r2SCAN+rVV10 predicts that an antimony substitutional on nickel (Sb_Ni) in hexagonal NiCl2 [P63mc] (1 of 18 replaced) has a calculated widest gap near the Fermi level of 1.885 eV and a calculated gap between filled and empty levels of 0.000 eV. Measurements on undoped NiCl2 (R-3m) find a band gap of 4.7 eV.
WC gives a (110)-oriented surface of tetragonal Hf3Mn2Fe [P4/mmm] (t_film = 8.8 Å) a work function of 3.98 eV.
r2SCAN+SOC predicts that a tantalum substitutional on titanium (Ta_Ti) in orthorhombic TiWCoPt [Pmmm] (1 of 8 replaced) has a density of states within about 0.4 eV of the Fermi level of 0.778 states/eV per atom.
DFT (LDA) predicts that the neutral aluminum vacancy (V_Al) (site 2 of 3) in rhombohedral Ga2Al3N4P [R3m] (vs. pure elements, 30 atoms/cell) (remark: doubtful: it includes the strain energy of another functional's geometry) has a formation energy of 0.63 eV.
DFT-HSE06 gives a (10-10)-oriented surface of rhombohedral InTeS2 [R-3m] (t_film = 10.9 Å) (remark: doubtful: it includes the strain energy of another functional's geometry) a surface energy of 0.27 J/m2.
DFT-PBEsol predicts that a (10-10)-oriented surface of trigonal Pt3Pd2Cu [P-3m1] (t_film = 9.4 Å) has a density of states within about 0.2 eV of the Fermi level of 1.550 states/eV per atom.
r2SCAN+SOC gives a magnesium substitutional on palladium (Mg_Pd) in FeSi-type PdAl (1 of 16 replaced) (remark: doubtful: it includes the strain energy of another functional's geometry) a substitution energy of 1.53 eV.
HSEsol predicts that monoclinic NbV2Cr21 [C2/m] has a calculated band gap of 0.00 eV.
vdW-DF3-opt1 predicts that a slab model of the (100) surface of Rb2NbO3F (~10 Å thick) has an ionization potential of 3.97 eV.
DFT-HSE06 predicts that a (110)-oriented surface of tetragonal Pb4GeTe5 [I4] (t_film = 21.3 Å) has a calculated band gap of 1.40 eV.
DFT (LDA) gives the neutral germanium vacancy (V_Ge) (site 1 of 10) in rhombohedral Ge5Si2 [R3m] (42-atom host supercell, Si-rich regime) (remark: doubtful: it includes the strain energy of another functional's geometry) a formation energy of 2.80 eV.
DFT-PBEsol gives a (110)-oriented surface of tetragonal RhCo2Ni [P4mm] (t_film = 7.2 Å) a magnetic moment of 1.24 μB/atom.